SrMgLaIn (110) in P4mm (slab thickness = 13.9 Å) was studied in DFT-r2SCAN, where its WF equals 3.22 eV.
Within DFT (LDA), Pd3AsSe (001) in C2/m (slab thickness = 12.8 Å) is found to have a WF of 5.17 eV.